orthorhombic MgAl₂SiN₄ (Pmn2₁), temperature: 900, bands: hse06, carriers: holes, doping: 19 by AMSET without the carriers' screening of phonons (r2SCAN's bands fitted to HSE06's, with spin-orbit coupling) => S (AMSET, p = 10¹⁹ cm⁻³, T = 900 K) 573 μV/K, maximum p-type power factor at 900 K from AMSET 5.7 μW/(cm K²), maximum p-type power factor along the best axis at 900 K from AMSET 10.0 μW/(cm K²), p-type power factor anisotropy at 900 K (AMSET, best-axis peak over worst-axis value at the same doping) 3.6, maximum p-type thermoelectric figure of merit at 900 K (assumed κL) 0.45
rhombohedral Sr₂SbBr (R3̄m), temperature: 900, bands: hse06, carriers: holes, doping: 19 by AMSET without the carriers' screening of phonons (r2SCAN's bands fitted to HSE06's, without spin-orbit coupling) => S (AMSET, p = 10¹⁹ cm⁻³, T = 900 K) 591 μV/K, maximum p-type power factor at 900 K from AMSET 6.1 μW/(cm K²), maximum p-type power factor along the best axis at 900 K from AMSET 9.2 μW/(cm K²), p-type power factor anisotropy at 900 K (AMSET, best-axis peak over worst-axis value at the same doping) 71.3, maximum p-type thermoelectric figure of merit at 900 K (assumed κL) 0.45
tetragonal SnGe₂O₆ (P4₂/mnm), temperature: 900, bands: hse06, carriers: holes, doping: 19 by AMSET without the carriers' screening of phonons (r2SCAN's bands fitted to HSE06's, with spin-orbit coupling) => S (AMSET, p = 10¹⁹ cm⁻³, T = 900 K) 457 μV/K, maximum p-type power factor at 900 K from AMSET 1.9 μW/(cm K²), maximum p-type power factor along the best axis at 900 K from AMSET 2.2 μW/(cm K²), p-type power factor anisotropy at 900 K (AMSET, best-axis peak over worst-axis value at the same doping) 1.5, maximum p-type thermoelectric figure of merit at 900 K (assumed κL) 0.15